DFT results

Crystal; Space group; Case; Theory; Frequency ω at which the normalized cumulative κL reaches 50% [cm⁻¹]; Frequency ω at which the normalized cumulative κL reaches 90% [cm⁻¹]
VSiO(PO4)2; P4/ncc; at 600 K; r²SCAN+U; 56; 528
cubic barium gold scandium oxide Ba2AuScO6; Fm-3m; at 600 K; DFT (r2SCAN); 73; 177
tetragonal Ba3FeSbO7; I4mm; at 600 K; r²SCAN+U; 59; 284
rhombohedral cesium calcium magnesium fluoride Cs4CaMg3F12; R-3m; at 600 K; DFT (r2SCAN); 40; 224
tetragonal copper nickel iron fluoride CuNiFeF6; P4_2nm; at 300 K; r²SCAN+U; 75; 199
monoclinic HfNF; P2_1/c; at 600 K; DFT (r2SCAN); 117; 612
tetragonal barium strontium iron oxide Ba2SrFe2O6; I4/mmm; at 300 K; r²SCAN+U; 55; 279
orthorhombic lanthanum copper hafnium nitride LaCuHf2N4; Cmcm; at 600 K; DFT (r2SCAN); 69; 230
monoclinic barium indium phosphide Ba3In2P4; C2/c; at 300 K; r²SCAN+rVV10; 30; 89
WC-type NbN; -; at 600 K; DFT (r2SCAN); 161; 262
monoclinic barium aluminum hydride Ba2AlH7; C2/c; at 300 K; DFT (r2SCAN); 43; 81
monoclinic Sm3SbO3; C2/m; at 300 K; DFT (r2SCAN); 47; 126
KGaPH; P3m1; at 300 K; DFT (r2SCAN); 68; 133
GdY15O24; C2; at 300 K; DFT (r2SCAN); 59; 126
monoclinic strontium copper platinum oxide Sr3CuPtO6; C2/c; at 300 K; DFT (r2SCAN); 63; 157
Ba2BiCmO6; P21/c; at 300 K; DFT (r2SCAN); 63; 268
Ru2O5; C2/m; at 300 K; DFT (r2SCAN); 72; 200
tetragonal CuGa2AsTe2; I-4m2; at 300 K; r²SCAN+rVV10; 43; 92
orthorhombic Cu3TaTe2S2; Cmm2; at 300 K; DFT (r2SCAN); 39; 60
Sr3As4; Fdd2; at 300 K; r²SCAN+rVV10; 37; 84
tetragonal rubidium copper oxide RbCuO; I4/mmm; at 300 K; DFT (r2SCAN); 35; 77
VAl10; Fd-3m; at 300 K; DFT (r2SCAN); 64; 231
monoclinic GeAs; -; at 600 K; r²SCAN+rVV10; 50; 107
CrSn(PO4)2; P21/m; at 300 K; r²SCAN+U; 53; 137
trigonal AgAsSeO6; P312; at 300 K; DFT (r2SCAN); 172; 383
triclinic Ba2ZnSc(BO3)3; P-1; at 300 K; DFT (r2SCAN); 45; 123
tetragonal LiGa(SeO3)2; I-42d; at 600 K; DFT (r2SCAN); 52; 113
CaCu3Ga2Ta2O12; Pn-3; at 300 K; DFT (r2SCAN); 63; 155
monoclinic lithium praseodymium oxide LiPrO2; P2_1/c; at 300 K; DFT (r2SCAN); 53; 291
cubic Nd3Au3Bi4 intermetallic; I-43d; at 600 K; r²SCAN+rVV10; 24; 55
triclinic hafnium molybdenum oxide Hf2MoO6; P-1; at 300 K; r²SCAN+U; 77; 210
B20 RuGe; -; at 300 K; DFT (r2SCAN); 72; 183